DFT results

compound; case; method; remark; result
reaction MoH2Cp2* → MoH2(cyclo[CCHCHCHCH])(Cp)* + H* on Mo(111); -; harmonic transition-state theory on r²SCAN+rVV10//rev-vdW-DF2; "the same calculation in rev-vdW-DF2 missed its lab check on barriers; an adsorbate's ring lies on the surface, and has nearly left its metal; it probably has a faster way to split; only an estimate, as no saddle converged; further bonds break past the saddle"; "log10 of the forward rate coefficient in s⁻¹ at 200 °C 0.6; log10 of the forward rate coefficient in s⁻¹ at 300 °C 2.8; log10 of the forward rate coefficient in s⁻¹ at 400 °C 4.4; log10 of the reverse rate constant in s⁻¹ at 300 °C, per site at unit coverages -1.4"
reaction Ir(acac)(CO)2* → Ir(CH3C(O)CC(CH3)O)(CO)2* + H* on Ir(211) precovered with 5.5 H per nm²; 1.82 nm² cell, acac: acetylacetonate; harmonic transition-state theory on rev-vdW-DF2; "this method missed its lab check on clean surfaces' barriers; an adsorbed state may be short-lived; the barrier may be far too high, as the path may not begin at the reactant's lowest pose; may be too fast, as any rise to the separated fragments isn't counted"; "log10 of the forward rate coefficient in s⁻¹ at 200 °C 7.6; log10 of the forward rate coefficient in s⁻¹ at 300 °C 8.7; log10 of the forward rate coefficient in s⁻¹ at 400 °C 9.5"
reaction Ru(CH2CHCHCH2)(PhEt)* → Ru(cyclo[C(CH2CH2)CHCHCHCHCH])(CH2CHCHCH2)* + H* on Ru(10-15) precovered with 5.9 NH per nm²; 1.69 nm² cell, PhEt: ethylbenzene; harmonic transition-state theory on rev-vdW-DF2; "this method missed its lab check on clean surfaces' barriers; the layer rearranges into a higher form than its reference, and a lower one may exist; the barrier may be far too high, as the path may not begin at the reactant's lowest pose; the search may have missed a lower arrangement of the layer; may be too fast, as any rise to the separated fragments isn't counted"; "log10 of the forward rate coefficient in s⁻¹ at 200 °C 3.3; log10 of the forward rate coefficient in s⁻¹ at 300 °C 4.8; log10 of the forward rate coefficient in s⁻¹ at 400 °C 5.9"
reaction Rh(EtCp)(cod)* → Rh(EtCp)* + cod* on Rh(211) precovered with 1.1 (EtCp) per nm²; 1.78 nm² cell, cod: 1,5-cyclooctadiene; harmonic transition-state theory on RPBE//rev-vdW-DF2; "an adsorbate's ring lies on the surface, and has nearly left its metal; DFT didn't follow the whole path; may be too fast, as any rise to the separated fragments isn't counted; the reactant is unbound in this method, so this means little"; "log10 of the forward rate coefficient in s⁻¹ at 200 °C 1.9; log10 of the forward rate coefficient in s⁻¹ at 300 °C 3.6; log10 of the forward rate coefficient in s⁻¹ at 400 °C 4.9"
the reaction Co(tmeda)Cl2* → Co(CH3N(CH3)CH2CHN(CH3)CH3)Cl2* + H* on Si-terminated CoSi2(111) precovered with 8.1 Cl per nm²; 1.49 nm² cell, tmeda: tetramethylethylenediamine; harmonic transition-state theory on r²SCAN+rVV10//rev-vdW-DF2; "the same calculation in rev-vdW-DF2 missed its lab check on clean surfaces' barriers; the surface itself rearranges; the barrier may be far too high, as the path may not begin at the reactant's lowest pose; may be too fast, as any rise to the separated fragments isn't counted"; "log10 of the forward rate coefficient in s⁻¹ at 200 °C -11.8; log10 of the forward rate coefficient in s⁻¹ at 300 °C -7.5; log10 of the forward rate coefficient in s⁻¹ at 400 °C -4.5"
decomposition of surface-bound AlH₃ to surface-bound AlH₂ and hydrogen adatom on Pt(111); -; harmonic transition-state theory on RPBE//rev-vdW-DF2; -; "log10 of the forward rate coefficient in s⁻¹ at 200 °C 13.0; log10 of the forward rate coefficient in s⁻¹ at 300 °C 13.1; log10 of the forward rate coefficient in s⁻¹ at 400 °C 13.1; log10 of the reaction probability per incident gas molecule at 300 °C 0.0"
reaction Ru(acac)2(CO)2* → Ru(acac)2(CO)* + CO* on Al-terminated RuAl(100) precovered with 4.3 C2H5 per nm²; 1.61 nm² cell, acac: acetylacetonate; harmonic transition-state theory on r²SCAN+rVV10//rev-vdW-DF2; "the same calculation in rev-vdW-DF2 missed its lab check on clean surfaces' barriers; may be too fast, as any rise to the separated fragments isn't counted"; "log10 of the forward rate coefficient in s⁻¹ at 200 °C -11.9; log10 of the forward rate coefficient in s⁻¹ at 300 °C -7.6; log10 of the forward rate coefficient in s⁻¹ at 400 °C -4.6; log10(reaction probability per collision from the gas) at 300 °C, site blocking by the layer ignored -14.7"
the reaction Al(C2H5)I* → AlI* + C2H5* on Al/Cu-terminated η2-CuAl(001) (axes b < c < a); -; harmonic transition-state theory on rev-vdW-DF2; this method missed its lab check on barriers; "log10 of the forward rate coefficient in s⁻¹ at 200 °C 5.2; log10 of the forward rate coefficient in s⁻¹ at 300 °C 6.4; log10 of the forward rate coefficient in s⁻¹ at 400 °C 7.2; log10 of the reverse rate constant in s⁻¹ at 300 °C, per site at unit coverages 5.4"